First-principles data

Formula & Case & Theory & Ru 4d character of the added electron's orbital in the dissociated anion [%] & C 2p character of the added electron's orbital in the dissociated anion [%] & O 2p character of the added electron's orbital in the dissociated anion [%] & C 2s character of the added electron's orbital in the dissociated anion [%] & Portion of the attached electron's MO in the fragmented anion not spanned by the occupied free-atom shells [%] & Root-mean-square (RMS) radius of the attached electron's orbital in the fragmented anion [Å] \\
\hline
gaseous Ru(CO)3(OH2) & name: aquatricarbonylruthenium & ωB97M-V//ωB97X-D3(BJ) & 34 & 29 & 12 & 11 & 9 & 1.9 \\